Calculated properties

Formula & Space group & Theory & Self-trapped hole level depth [eV] & Self-trapping energy E$_{ST}$ of a hole [eV] & O-site self-trapped hole (STH) level above the valence band edge [eV] \\
\hline
rhombohedral Hf$_{7}$O$_{16}$Sr$_{2}$ & R$\bar{3}$, No. 148 & r2SCAN meta-GGA & 1.81 & 0.62 & 1.81 \\